crystal; space group; case; functional; remark; result
Co8Nb3Ta; Imm2; -; PBEsol; -; "N(E) within ~0.4 eV of EF 1.459 states/eV per atom; DOS spin polarization near EF -4.48 %; largest local spin magnetic moment μ_spin 0.350 μB; mixing energy relative to TaCo2 and NbCo2 in the P63/mmc structure 0.086 meV/atom"
Ba3Ti2O6; I4/mmm; Cd substituting for Ti, 1 in 6; HSE06; doubtful: the average over energy may be far from the value at the Fermi level itself, and can even change the other way; N(E) within ~0.4 eV of EF 0.125 states/eV per atom